Calculated properties

Q: What does DFT (r2SCAN) give for RhMgSrGe$_2$ in I$\bar{4}$m2?
A: The calculated band gap is 0.0 eV.

Q: What does r2SCAN+U give for Cs2Li2NiF6 in C2/m?
A: The calculated band gap is 4.8 eV.

Task: estimate the hybrid DFT (HSE06) result for Ni$_2$Te$_3$ in R$\bar{3}$c.
Answer: calculated band gap 0.0 eV

Task: estimate the hybrid DFT (HSE06) result for InSi$_{23}$ in Pm$\bar{3}$n.
Answer: calculated band gap 0.0 eV

Q: What does DFT (r2SCAN) give for AgMgCaSr in F$\bar{4}$3m?
A: The calculated band gap is 0.0 eV.

Task: estimate the hybrid DFT (HSE06) result for Pd$_2$SrS$_3$ in P4$_1$2$_1$2.
Answer: calculated band gap 1.9 eV

Task: estimate the hybrid DFT (HSE06) result for Sn$_2$Cu$_5$S$_7$ in Cc.
Answer: calculated band gap 0.0 eV
Experimentally, Sn2Cu5S7 (phase not stated) has an optical gap of 1.45 eV (film).

Task: estimate the DFT (r2SCAN) result for CoRh2Ir in I4/mmm.
Answer: calculated band gap 0.0 eV

Q: What does r2SCAN+rVV10 give for BiLa$_3$N in P6$_3$/mmc?
A: The calculated band gap is 0.0 eV.

Q: What does hybrid DFT (HSE06) give for C$_7$H$_6$BrNO in P2$_1$2$_1$2$_1$?
A: The calculated band gap is 3.9 eV.

Q: What does DFT (r2SCAN) give for Au$_7$Ni in Fm$\bar{3}$m?
A: The calculated band gap is 0.0 eV.

Q: What does hybrid DFT (HSE06) give for MoBaF$_5$ in C2/c?
A: The calculated band gap is 3.8 eV.

Task: estimate the hybrid DFT (HSE06) result for RhBa$_2$SbO$_6$ in Fm$\bar{3}$m.
Answer: calculated band gap 1.1 eV

Task: estimate the hybrid DFT (HSE06) result for Rb2PbHgCl6 in R-3.
Answer: calculated band gap 2.6 eV

Q: What does DFT (r2SCAN) give for Ir$_4$SrB$_4$ in P4$_2$/n?
A: The calculated band gap is 0.0 eV.

Task: estimate the hybrid DFT (HSE06) result for NpNiAgO$_6$ in P$\bar{3}$1c.
Answer: calculated band gap 0.2 eV

Q: What does DFT (r2SCAN) give for CoLa$_2$Sr in R3m?
A: The calculated band gap is 0.0 eV.

Task: estimate the DFT (r2SCAN) result for Ni$_4$Zr$_3$Ge$_4$ in Immm.
Answer: calculated band gap 0.0 eV

Q: What does hybrid DFT (HSE06) give for TlRbI$_2$ in P4/mmm?
A: The calculated band gap is 2.6 eV.

Q: What does r2SCAN+rVV10 give for C$_{12}$H$_8$N$_6$O$_2$S in C2/c?
A: The calculated band gap is 3.1 eV.

Q: What does hybrid DFT (HSE06) give for β-LiUO2(AsO4) in P-1?
A: The calculated band gap is 4.6 eV.

Q: What does DFT (r2SCAN) give for Ni$_2$SrPH in Cmcm?
A: The calculated band gap is 0.0 eV.

Task: estimate the hybrid DFT (HSE06) result for C$_{11}$H$_{13}$BrN$_2$O in P2$_1$.
Answer: calculated band gap 4.9 eV

Task: estimate the hybrid DFT (HSE06) result for Cu2InAlS4 in I-42m.
Answer: calculated band gap 1.8 eV